Relaxed structures from a DFT study of the reaction Cl* + H* → HCl(g) (recombinative desorption) at the two atoms of the upper terrace's last dimer (Si-Cl and Ge-H) on otherwise H-covered Si(001)-2×1 with rebonded SB steps

They can include metastable forms and reference structures, such as a clean host or a free molecule. Learned potentials proposed many of the starting structures, and made any amorphous part.

A slab (ClGeH91Si203), relaxed in r2SCAN+rVV10 with the first 128 atoms held:
296
Lattice="15.3748 0 0 0 30.7495 0 0 0 25" pbc="T T F"
H 1.922 0.789 6
H 5.766 0.789 6
H 9.609 0.789 6
H 13.453 0.789 6
H 1.922 3.055 6
H 5.766 3.055 6
H 9.609 3.055 6
H 13.453 3.055 6
H 1.922 4.633 6
H 5.766 4.633 6
H 9.609 4.633 6
H 13.453 4.633 6
H 1.922 6.899 6
H 5.766 6.899 6
H 9.609 6.899 6
H 13.453 6.899 6
H 1.922 8.476 6
H 5.766 8.476 6
H 9.609 8.476 6
H 13.453 8.476 6
H 1.922 10.742 6
H 5.766 10.742 6
H 9.609 10.742 6
H 13.453 10.742 6
H 1.922 12.32 6
H 5.766 12.32 6
H 9.609 12.32 6
H 13.453 12.32 6
H 1.922 14.586 6
H 5.766 14.586 6
H 9.609 14.586 6
H 13.453 14.586 6
H 1.922 16.164 6
H 5.766 16.164 6
H 9.609 16.164 6
H 13.453 16.164 6
H 1.922 18.43 6
H 5.766 18.43 6
H 9.609 18.43 6
H 13.453 18.43 6
H 1.922 20.007 6
H 5.766 20.007 6
H 9.609 20.007 6
H 13.453 20.007 6
H 1.922 22.273 6
H 5.766 22.273 6
H 9.609 22.273 6
H 13.453 22.273 6
H 1.922 23.851 6
H 5.766 23.851 6
H 9.609 23.851 6
H 13.453 23.851 6
H 1.922 26.117 6
H 5.766 26.117 6
H 9.609 26.117 6
H 13.453 26.117 6
H 1.922 27.695 6
H 5.766 27.695 6
H 9.609 27.695 6
H 13.453 27.695 6
H 1.922 29.961 6
H 5.766 29.961 6
H 9.609 29.961 6
H 13.453 29.961 6
Si 1.922 1.922 6.968
Si 5.766 1.922 6.968
Si 9.609 1.922 6.968
Si 13.453 1.922 6.968
Si 1.922 5.766 6.968
Si 5.766 5.766 6.968
Si 9.609 5.766 6.968
Si 13.453 5.766 6.968
Si 1.922 9.609 6.968
Si 5.766 9.609 6.968
Si 9.609 9.609 6.968
Si 13.453 9.609 6.968
Si 1.922 13.453 6.968
Si 5.766 13.453 6.968
Si 9.609 13.453 6.968
Si 13.453 13.453 6.968
Si 1.922 17.297 6.968
Si 5.766 17.297 6.968
Si 9.609 17.297 6.968
Si 13.453 17.297 6.968
Si 1.922 21.14 6.968
Si 5.766 21.14 6.968
Si 9.609 21.14 6.968
Si 13.453 21.14 6.968
Si 1.922 24.984 6.968
Si 5.766 24.984 6.968
Si 9.609 24.984 6.968
Si 13.453 24.984 6.968
Si 1.922 28.828 6.968
Si 5.766 28.828 6.968
Si 9.609 28.828 6.968
Si 13.453 28.828 6.968
Si 0 1.922 8.327
Si 3.844 1.922 8.327
Si 7.687 1.922 8.327
Si 11.531 1.922 8.327
Si 0 5.766 8.327
Si 3.844 5.766 8.327
Si 7.687 5.766 8.327
Si 11.531 5.766 8.327
Si 0 9.609 8.327
Si 3.844 9.609 8.327
Si 7.687 9.609 8.327
Si 11.531 9.609 8.327
Si 0 13.453 8.327
Si 3.844 13.453 8.327
Si 7.687 13.453 8.327
Si 11.531 13.453 8.327
Si 0 17.297 8.327
Si 3.844 17.297 8.327
Si 7.687 17.297 8.327
Si 11.531 17.297 8.327
Si 0 21.14 8.327
Si 3.844 21.14 8.327
Si 7.687 21.14 8.327
Si 11.531 21.14 8.327
Si 0 24.984 8.327
Si 3.844 24.984 8.327
Si 7.687 24.984 8.327
Si 11.531 24.984 8.327
Si 0 28.828 8.327
Si 3.844 28.828 8.327
Si 7.687 28.828 8.327
Si 11.531 28.828 8.327
Si 0 3.844 9.63
Si 3.844 3.844 9.63
Si 7.688 3.844 9.63
Si 11.531 3.844 9.63
Si 3.861 11.526 9.615
Si 7.666 11.526 9.616
Si 11.548 11.527 9.618
Si 15.355 11.526 9.615
Si 3.863 26.911 9.616
Si 7.667 26.911 9.615
Si 11.551 26.911 9.616
Si 15.355 26.911 9.615
Si 3.869 15.38 9.669
Si 7.665 15.38 9.671
Si 11.558 15.38 9.669
Si 15.35 15.38 9.67
Si 3.875 19.219 9.709
Si 7.654 19.219 9.71
Si 11.564 19.219 9.711
Si 15.343 19.219 9.71
Si 3.868 23.057 9.669
Si 7.662 23.057 9.668
Si 11.556 23.057 9.669
Si 15.35 23.057 9.669
Si -0.001 7.717 9.793
Si 3.845 7.717 9.794
Si 7.685 7.717 9.793
Si 11.534 7.717 9.794
Si 3.846 30.719 9.794
Si 7.685 30.719 9.794
Si 11.533 30.719 9.794
Si 15.373 30.719 9.794
Si 1.922 3.843 10.944
Si 5.766 3.843 10.944
Si 9.609 3.843 10.944
Si 13.453 3.843 10.944
Si 1.921 11.497 10.869
Si 9.605 11.5 10.874
Si 1.922 26.94 10.869
Si 9.609 26.94 10.869
Si 5.763 11.578 10.956
Si 13.453 11.577 10.957
Si 1.922 15.381 10.954
Si 9.614 15.38 10.956
Si 1.922 19.218 11.007
Si 9.609 19.219 11.006
Si 1.922 23.056 10.953
Si 9.609 23.057 10.952
Si 5.765 26.857 10.957
Si 13.453 26.857 10.958
Si 5.766 15.428 11.072
Si 13.452 15.427 11.076
Si 5.765 23.009 11.073
Si 13.453 23.01 11.073
Si 1.922 7.757 11.234
Si 5.765 7.776 11.243
Si 9.609 7.755 11.232
Si 13.455 7.774 11.243
Si 5.763 19.221 11.171
Si 13.454 19.221 11.173
Si 1.922 30.679 11.234
Si 5.765 30.659 11.245
Si 9.609 30.679 11.234
Si 13.453 30.659 11.245
Si 1.923 13.393 12.162
Si 9.613 13.397 12.172
Si 1.922 25.043 12.161
Si 9.609 25.044 12.16
Si 5.76 13.469 12.335
Si 13.457 13.466 12.339
Si 1.924 17.269 12.305
Si 9.616 17.269 12.305
Si 1.922 21.168 12.304
Si 9.609 21.169 12.304
Si 5.765 24.967 12.338
Si 13.453 24.967 12.338
Si 1.922 2.009 12.428
Si 5.766 2.003 12.426
Si 9.609 2.009 12.428
Si 13.453 2.003 12.426
Si 1.922 5.677 12.428
Si 5.765 5.683 12.426
Si 9.609 5.677 12.428
Si 13.453 5.682 12.426
Si 1.923 9.848 12.525
Si 9.61 9.844 12.523
Si 1.922 28.588 12.525
Si 9.609 28.589 12.525
Si 5.763 9.877 12.557
Si 13.457 9.873 12.556
Si 5.76 17.276 12.551
Si 13.459 17.277 12.556
Si 5.765 21.165 12.556
Si 13.453 21.166 12.556
Si 5.765 28.558 12.559
Si 13.453 28.558 12.559
Si -0.001 2.638 13.641
Si 3.845 2.638 13.641
Si 7.686 2.638 13.641
Si 11.533 2.638 13.641
Si -0.001 5.049 13.641
Si 3.845 5.049 13.641
Si 7.686 5.049 13.641
Si 11.533 5.049 13.641
Si 0.065 13.132 13.568
Si 3.78 13.133 13.57
Si 7.74 13.119 13.565
Si 11.478 13.109 13.567
Si 0.062 25.304 13.567
Si 3.781 25.304 13.567
Si 7.749 25.304 13.566
Si 11.468 25.306 13.566
Si 0.025 10.633 13.736
Si 3.82 10.634 13.737
Si 7.71 10.623 13.734
Si 11.512 10.618 13.734
Si 0.024 27.802 13.736
Si 3.82 27.802 13.736
Si 7.711 27.803 13.736
Si 11.507 27.804 13.735
Si 0.119 17.181 13.805
Si 3.729 17.18 13.807
Si 7.798 17.192 13.794
Si 11.425 17.21 13.804
Si 0.116 21.257 13.804
Si 3.728 21.256 13.804
Si 7.802 21.257 13.804
Si 11.415 21.266 13.803
Si 0.714 15.067 14.901
Si 3.135 15.067 14.905
Si 8.363 15.066 14.884
Ge 10.831 15.068 14.938
Si 0.712 23.37 14.901
Si 3.132 23.37 14.9
Si 8.398 23.371 14.901
Si 10.818 23.376 14.9
H 0 2.112 15.039
H 3.845 2.112 15.039
H 7.686 2.112 15.039
H 11.532 2.112 15.039
H -0.001 5.575 15.039
H 3.844 5.575 15.039
H 7.687 5.575 15.039
H 11.532 5.575 15.038
Si 0.716 19.219 14.981
Si 3.131 19.219 14.982
Si 8.402 19.221 14.984
Si 10.817 19.235 14.985
H 0.039 10.14 15.145
H 3.805 10.141 15.146
H 7.724 10.139 15.145
H 11.495 10.124 15.143
H 0.039 28.294 15.146
H 3.804 28.294 15.146
H 7.727 28.294 15.146
H 11.491 28.295 15.145
H 0.227 15.067 16.313
H 3.619 15.067 16.317
H 0.227 23.37 16.314
H 3.617 23.37 16.313
H 7.913 23.371 16.313
H 11.304 23.373 16.313
H 11.289 15.071 16.407
H 0.222 19.219 16.391
H 3.625 19.22 16.391
H 7.903 19.215 16.391
H 11.312 19.232 16.394
Cl 7.623 15.085 16.833
